First-principles data

PbUSn₂S₆ (R3) by DFT-HSE06 -> theoretical least direct gap 1.48 eV, theoretical band gap with spin-orbit coupling 0.91 eV, theoretical least direct gap with spin-orbit coupling 1.16 eV
Li₂SrPuO₆ (R3̄) by DFT-HSE06 -> theoretical least direct gap 2.49 eV, theoretical band gap with spin-orbit coupling 2.07 eV, theoretical least direct gap with spin-orbit coupling 2.11 eV
Ca2MgO3 (Immm) by DFT-HSE06 -> theoretical least direct gap 5.85 eV, theoretical band gap with spin-orbit coupling 5.84 eV
C₂₈H₂₄CoN₆O₈ (P1̄) by DFT-HSE06 -> theoretical least direct gap 3.52 eV
W₃MoSe₆S₂ (P3m1) by r2SCAN+rVV10 -> theoretical least direct gap 0.80 eV, theoretical band gap with spin-orbit coupling 0.57 eV
KBa3IrO6 (R-3c) by DFT-HSE06 -> theoretical least direct gap 1.60 eV
CoGa₂GeO₆ (C2/c) by DFT-HSE06 -> theoretical least direct gap 2.69 eV
Rb3LaNp2O9 (P-3m1) by r2SCAN+U -> theoretical least direct gap 2.59 eV, theoretical band gap with spin-orbit coupling 1.93 eV
Mg₃BN₃ (P4/mmm) by DFT-HSE06 -> theoretical least direct gap 1.50 eV, theoretical band gap with spin-orbit coupling 1.26 eV
HgZrI₂ (R3m) by DFT-HSE06 -> theoretical least direct gap 1.65 eV, theoretical band gap with spin-orbit coupling 0.70 eV, theoretical least direct gap with spin-orbit coupling 1.58 eV
Rb2Sc2US6 (C2/m) by r2SCAN+rVV10 -> theoretical least direct gap 0.90 eV, theoretical band gap with spin-orbit coupling 0.77 eV
rock-salt ScN by GW (G0W0@r2SCAN) -> theoretical least direct gap 2.11 eV, quasiparticle weight at valence top 0.75, quasiparticle weight at conduction bottom 0.78; vs experimental value: smallest direct gap 2.1 eV (rock-salt)